| Crystal | Case | Functional | Remark | Result |
|---|---|---|---|---|
| a-SiO₂ with 4.1 OH/nm² | reaction O-H* + O-Zr(NMe2)3* → (O)2Zr(NMe2)2* + HNMe2 (later ligand exchange; following O-H* + Zr(NMe2)4 → O-Zr(NMe2)3* + HNMe2; the grafted Zr is bonded to one O of the surface), in-plane supercell area 1.45 nm² | rev-vdW-DF2//r²SCAN+rVV10 | r2SCAN+rVV10 missed its lab check on barriers; may be largely strain; one patch of a glass that a learned potential made | activation energy 0.12 eV |
| 4H-SiC(0001) with a monolayer of OH (one on each top-layer Si) | etch step (*C)3Si(OH) + HCl(g) → (*C)3SiCl + H2O(g) (HCl replacing OH), A_cell = 0.98 nm² | r²SCAN+rVV10 | this method missed its lab check on barriers; on the hexagonally stacked one of this polytype's two terraces; the saddle may be that of another motion | activation barrier relative to the adsorbed reactants 2.65 eV; energy of the transition state with respect to the infinitely separated reactants 2.31 eV; reverse activation energy relative to the adsorbed products 2.39 eV |
| clean molybdenum (110) surface | reaction [O]* + Mo(NMe2)4 → NMe2* + [O]Mo(NMe2)3 (Mo(NMe2)4 = tetrakis(dimethylamido)molybdenum) at a full inhibitor layer of acetic acid (bound by AcOH → C2H3O* + O* + ½ H2; 3.9 per nm²), in-plane cell area 1.54 nm² | rev-vdW-DF2//r²SCAN+rVV10 | not checked against measurements; from a constrained structure, not a true saddle; the adsorbed precursor is ionized, so this holds only at about one per cell; the true top may be higher | activation energy from the adsorbed state 1.82 eV |
| bare TiN(100) | reaction [C5H7O2]* + Ru(C6H6)(chd) → [C5H7O2]Ru(C6H6)* + chd (Ru(C6H6)(chd) = (benzene)(1,3-cyclohexadiene)ruthenium) at a full inhibitor layer of acetylacetone (enol) (bound by Hacac → C5H7O2* + ½ H2; 3.4 per nm²), less one molecule per cell,, 1.78 nm² cell | optB88-vdW//r²SCAN+rVV10 | not checked against measurements; a higher saddle may lie on the way; from a constrained structure, not a true saddle; its electronic state is in doubt | activation energy from the adsorbed state 3.00 eV |
| hydrogen-passivated silicon (001) 2×1 surface having SB steps with rebonded edge atoms | reaction H* + H* → H2(g) (recombinative desorption) at the two atoms of the upper terrace's last dimer (Ge-H and Ge-H), in-plane supercell area 4.73 nm² | r²SCAN+rVV10 | this method missed its lab check on barriers | activation energy 2.08 eV; reverse activation energy from the adsorbed products 0.65 eV |
| (101̄0) face of GaN with no preadsorbed species | etch step CH3Cl(g) → CH3 (on 1 N) + Cl (on 1 Ga) (CH3Cl breaking its C-Cl bond), A_cell = 0.99 nm² | RPBE//r²SCAN+rVV10 | not checked against measurements | activation barrier relative to the adsorbed reactants 1.54 eV; energy of the transition state with respect to the infinitely separated reactants 1.33 eV; reverse barrier 2.92 eV |
| fluorinated hexagonal wurtzite (P6_3mc) ZnO(101̄0) with 11.9 F/nm² | ligand transfer F* + Si(CH3)3(NMe2) → NMe2* + SiF(CH3)3, which hands NMe2 to a top Zn atom (originally bonded to 4 F and 1 O), 1.34 nm² slab cell | HSE06-D3(BJ)//r²SCAN+rVV10 | r2SCAN+rVV10 missed its lab check on barriers; a higher saddle may lie on the way; a spin crossing wasn't calculated; the barrier may be largely the molecule's release from another site; the path was followed in a higher electronic state; the surface is metastable, as it has a lower form | activation barrier relative to the adsorbed state 1.56 eV; E_TS − E_separated reactants 0.02 eV |
| hydroxylated m-ZrO₂(1̄11) with 4.5 bridging OH/nm² | reaction O-H* + Ru(EtCp)(NC4H4) → O-Ru(NC4H4)* + EtCpH (Ru(EtCp)(NC4H4) = (ethylcyclopentadienyl)(pyrrolyl)ruthenium), in-plane cell area 1.33 nm² | optB88-vdW//r²SCAN+rVV10 | r2SCAN+rVV10 missed its lab check on barriers; a higher saddle may lie on the way | activation energy from the adsorbed state 1.87 eV; energy of the transition state with respect to the separated reactants 0.16 eV |